Calculated properties

## Hf₆N₅ in C2/m, no. 12
r2SCAN meta-GGA results
second-highest principal plasma energy divided by the highest: 1
solar absorptivity of a planar surface: 35 %
daylight transmittance at a film thickness of 10 nm: 19 %
LSPR quality factor −ε′/ε″ (λ = 633 nm): 0.38
optical reflectivity at a wavelength of 633 nm: 66 %
polarization contrast in reflectance at 633 nm: 8 points

## Li₂Bi₂O₅ in C2/m, no. 12
r2SCAN meta-GGA results
remark: only rough, in a semimetal
second-highest principal plasma energy divided by the highest: 0.33

## TmAsS in Pnma
r²SCAN+rVV10 results
remark: only rough, in a semimetal
second-highest principal plasma energy divided by the highest: 0.88

## Pd₃CuIn₄ in Im-3m, no. 229
r2SCAN meta-GGA results
second-highest principal plasma energy divided by the highest: 1
solar absorptivity of a planar surface: 30 %
daylight transmittance at a film thickness of 10 nm: 33 %
LSPR quality factor −ε′/ε″ (λ = 633 nm): 0.56
optical reflectivity at a wavelength of 633 nm: 61 %
polarization contrast in reflectance at 633 nm: 0 points

## CaAg₇Al₅ in Imm2, no. 44
r2SCAN meta-GGA results
second-highest principal plasma energy divided by the highest: 0.96
solar absorptivity of a planar surface: 30 %
LSPR quality factor −ε′/ε″ (λ = 1064 nm): 0.42
optical reflectivity at a wavelength of 1064 nm: 73 %
polarization contrast in reflectance at 1064 nm: 1 points

## PdGa₃ in P4₂/mnm, no. 136
r2SCAN meta-GGA results
second-highest principal plasma energy divided by the highest: 0.90
solar absorptivity of a planar surface: 31 %
daylight transmittance at a film thickness of 10 nm: 16 %
LSPR quality factor −ε′/ε″ (λ = 532 nm): 0.44
optical reflectivity at a wavelength of 532 nm: 66 %
polarization contrast in reflectance at 532 nm: 12 points

## PtAlSn in F-43m
r2SCAN meta-GGA results
second-highest principal plasma energy divided by the highest: 1
solar absorptivity of a planar surface: 35 %
daylight transmittance at a film thickness of 10 nm: 60 %
LSPR quality factor −ε′/ε″ (λ = 633 nm): 0.70
optical reflectivity at a wavelength of 633 nm: 50 %
polarization contrast in reflectance at 633 nm: 0 points

## Ni₂Al₅Te₂ in P-3m1, no. 164
r2SCAN meta-GGA results
second-highest principal plasma energy divided by the highest: 1
solar absorptivity of a planar surface: 60 %
daylight transmittance at a film thickness of 10 nm: 40 %
LSPR quality factor −ε′/ε″ (λ = 250 nm): 0.27
optical reflectivity at a wavelength of 250 nm: 54 %
polarization contrast in reflectance at 250 nm: 1 points

## TiVC in I-42d, no. 122
r2SCAN meta-GGA results
second-highest principal plasma energy divided by the highest: 0.73
solar absorptivity of a planar surface: 45 %
daylight transmittance at a film thickness of 200 nm: 0.00 %
LSPR quality factor −ε′/ε″ (λ = 555 nm): 0.00
optical reflectivity at a wavelength of 555 nm: 51 %
polarization contrast in reflectance at 555 nm: 6 points

## SnSbAs in P4/nmm, no. 129
r²SCAN+rVV10 results
second-highest principal plasma energy divided by the highest: 0.71
solar absorptivity of a planar surface: 16 %
daylight transmittance at a film thickness of 10 nm: 12 %
LSPR quality factor −ε′/ε″ (λ = 633 nm): 1.29
optical reflectivity at a wavelength of 633 nm: 82 %
polarization contrast in reflectance at 633 nm: 7 points

## La₂IrTe in R-3m, no. 166
r2SCAN meta-GGA results
second-highest principal plasma energy divided by the highest: 0.91
solar absorptivity of a planar surface: 61 %
daylight transmittance at a film thickness of 10 nm: 36 %
LSPR quality factor −ε′/ε″ (λ = 633 nm): 0.00
optical reflectivity at a wavelength of 633 nm: 38 %
polarization contrast in reflectance at 633 nm: 3 points

## CsNdCuTe₃ in Cmc2₁, no. 36
r2SCAN meta-GGA results
second-highest principal plasma energy divided by the highest: 0.27
solar absorptivity of a planar surface: 72 %
LSPR quality factor −ε′/ε″ (λ = 1550 nm): 0.04
optical reflectivity at a wavelength of 1550 nm: 53 %
polarization contrast in reflectance at 1550 nm: 37 points